| compound | symmetry | system | theory | remark | result |
|---|---|---|---|---|---|
| Na4CdAs2 | R-3m | - | r²SCAN | - | hole eff. mass (directional harmonic avg.) 0.704 m0; shear modulus (VRH average) 11.83 GPa; E_VRH 30.29 GPa; elastic modulus C11 44.88 GPa; elastic modulus C12 10.64 GPa |
| Al2CuAgAu4 | R-3m, no. 166 | - | AM05 | doubtful: it includes the strain energy of another functional's geometry | formation energy from the elements -0.3 eV/atom |
| AgMgCl3 | R-3, no. 148 | - | B3LYP | - | computed bandgap energy 4.8 eV |
| FeLaSi3 | I4mm, no. 107 | -1.5% uniaxial strain along [110] | r²SCAN | - | mean transverse strain ε_trans 0.343 % |
| Cd3Pb3Se2Te4 | Cm | - | rev-vdW-DF2 | - | computed smallest direct gap 1.104 eV |
| cubic caesium lead bromide | Pm-3m, no. 221 | +0.5% uniaxial strain along [110] | PBEsol | - | computed bandgap energy 1.4 eV |
| Al2Ba2O5 | P4/mmm, no. 123 | - | HSE06 | - | mean atomic volume 13 A^3/atom |
| Al2Ga2NAs3 | P3m1, no. 156 | - | PET-OMat-S (machine-learned potential) | - | formation energy from the elements -0.3 eV/atom |
| In5AsSb4 | R3m, no. 160 | - | r2SCAN+rVV10 | - | electronic DOS in a window of about ±0.2 eV centered on the Fermi energy 0.036 states/eV per atom |
| ZnFe6Ge | P4/mmm, no. 123 | - | GAM | - | mean atomic volume 12 A^3/atom |
| AlNi3Si2 | P4/mmm, no. 123 | at 2.5 GPa | rSCAN | - | electronic DOS in a window of about ±0.2 eV centered on the Fermi energy 0.234 states/eV per atom |
| Sc3AsS | P21/m | - | LDA | doubtful: it includes the strain energy of another functional's geometry | formation energy from the elements -1.5 eV/atom |
| Ca2AsN3 | Cmc21 | - | r²SCAN | doubtful | effective mass of electrons 0.92 m0 |
| Zn4Co5Ta | P4/mmm, no. 123 | - | r2SCAN+rVV10 | - | mean atomic volume 12 A^3/atom |
| Co5Ta4 | I4/mmm, no. 139 | - | MS-PBEl | - | electronic DOS in a window of about ±0.2 eV centered on the Fermi energy 1.088 states/eV per atom |
| Nb2Re2S7Te | Pm | - | HSE06+D3 | - | computed bandgap energy 1.1 eV |